DFT results

Calculations on Ca2Br3F in Pn-3m with DFT-PBEsol yield a reciprocal of the direction-averaged inverse hole effective mass of 0.664 m₀ and a highest Gamma-point phonon wavenumber of the calculated cell of 243.3 cm-1.

Calculations on LuTaN2O in Ima2 with MACE-MPA-0 (machine-learned potential) (remark: doubtful) yield a formation energy of -2.01 eV atom⁻¹.

Calculations on ordered Ge0.75Si0.25 in Pmma (+3% (010) biaxial strain) with Tersoff (force field) (remark: without LO-TO splitting) yield a highest phonon wavenumber at q = 0 (without LO–TO splitting) of 413 cm-1.

Calculations on TiNb2Mo3 in Cmm2 (+3.6% (100) biaxial strain) with DFT-HSE06 yield a D(E) averaged from about 0.2 eV below to about 0.2 eV above EF of 0.809 states/eV per atom, an energy difference ΔE with respect to the unstrained lattice of 45.84 meV/atom and a ⟨σ∥⟩ (tension positive) of 11.72 GPa.

Calculations on ordered AlP0.75As0.25 in I-42m with SCAN yield a calculated lowest direct bandgap of 1.862 eV.

Calculations on ScBa2TaO6 in Amm2 with MS1 yield a formation energy of -3.28 eV atom⁻¹.

Calculations on ScSn2 in Cmcm with HSEsol yield a calculated electronic band gap of 0.00 eV.

Calculations on Ti2Co3Al in P4/mmm with DFT-r2SCAN (remark: without LO-TO splitting) yield a highest phonon wavenumber at q = 0 (without LO–TO splitting) of 372 cm-1.